PBEsol run on Ti3NbMn4 (Pmmm), V substituting for Ti (14-fold site), 1 in 12 finished: density of electronic states g(E) within roughly 0.4 eV on either side of the Fermi level = 0.950 states/eV per atom
HSE03 run on Au8Ge (No. 139), (110)-oriented surface, 18.5 Å thick layer (remark: doubtful: it includes the strain energy of another functional's geometry) finished: surface energy σ = 0.9 J/m2
PBEsol run on TaCo3 (No. 139), (100)-oriented surface, 9.0 Å thick layer finished: density of electronic states g(E) within roughly 0.2 eV on either side of the Fermi level = 1.266 states/eV per atom, spin polarization ratio near the Fermi energy = -41.01 %, largest atomic spin magnetic moment = 1.522 μB
optB86b-vdW run on Ti3Sn (No. 221), vanadium atom occupying a Sn lattice site, 1-in-8 replacement finished: density of electronic states g(E) within roughly 0.4 eV on either side of the Fermi level = 1.394 states/eV per atom
rMS-RPBEl run on L12 Pt3Ag (No. 221), Y atom occupying an Ag lattice site (Y_Ag), 1-in-8 replacement finished: density of electronic states g(E) within roughly 0.4 eV on either side of the Fermi level = 0.876 states/eV per atom
HSE06 run on MgCd2Te3 (No. 36), (110)-oriented surface, 9.0 Å thick layer finished: conduction band minimum below the vacuum level = 3.4 eV
LDA run on Cr2Ni13 (P-1), neutral Ni vacancy (site 7 of 7), 30-atom cell, Ni-rich (remark: doubtful: it includes the strain energy of another functional's geometry) finished: defect formation enthalpy ΔH_f = 2.3 eV
HISS+SOC run on TaSn2PtSe8 (No. 6), two-dimensional structure, 1 monolayer finished: vacuum work function = 5.4 eV
r²SCAN run on Ca2IrPt3Si4 (No. 21), Ti atom occupying a Ca lattice site (Ti_Ca), 1-in-6 replacement finished: substitutional energy = 1.6 eV
PBEsol run on Ag8In2Sn (No. 12), (001)-oriented surface, 12.7 Å thick layer finished: vacuum work function = 4.3 eV
r²SCAN run on LiIrPb2O6 (R3) finished: density of electronic states g(E) within roughly 0.4 eV on either side of the Fermi level = 0.366 states/eV per atom
HSE06+D3(BJ) run on SeO2 (No. 26), Bi atom occupying a Se lattice site (Bi_Se) (site 2 of 2), 1-in-8 replacement (remark: doubtful) finished: calculated largest energy gap near the Fermi level = 2.196 eV
WC run on Pd2Au4In3, film, in (001) orientation,, about 8 Å thick, orientation given in the ordered crystal's axes, with gallium in place of the outermost indium finished: vacuum work function = 4.7 eV
MS-PBEl run on BeZnS2, film, in (010) orientation,, t_film ≈ 12 Å, surface ∥ parent {10-10}_hex finished: conduction band minimum below the vacuum level = 2.5 eV
LAK run on TaSe2H (No. 160), two-dimensional structure, 1 monolayer finished: valence band maximum below the vacuum level = 6.4 eV
PBEsol run on TmBi2O4Cl (No. 123), neutral Bi vacancy (V_Bi), simulation box of 32 atoms finished: density of electronic states g(E) within roughly 0.4 eV on either side of the Fermi level = 0.773 states/eV per atom, spin polarization ratio near the Fermi energy = -69.62 %, net spin magnetization integrated over the cell = 10.87 μB, largest atomic spin magnetic moment = 1.946 μB